Relaxed structures from a DFT study of the gas-phase protolysis IrH(PF3)4 + HCl → IrCl(PF3)4 + H2

They can include metastable forms and fragments. Learned potentials proposed many of the starting structures.

A free molecule (1 Cl, 12 F, 1 Ir and 4 P atoms, singlet), relaxed in ωB97X-D3(BJ):
18
pbc="F F F"
Ir 0.17 -0.233 0.083
Cl 1.527 -2.093 0.748
F 1.582 -1.419 -2.634
P 0.212 -1.186 -1.938
F -0.361 -2.62 -2.111
F -0.541 -0.478 -3.11
F 1.807 2.563 0.604
P 1.907 1.009 0.739
F 2.384 0.923 2.216
F 3.288 0.794 0.058
F -1.42 2.508 0.55
P -1.055 1.445 -0.516
F -2.471 1.16 -1.078
F -0.529 2.382 -1.632
F -1.835 -2.433 1.468
P -1.264 -0.996 1.617
F -0.799 -1.105 3.096
F -2.603 -0.221 1.837
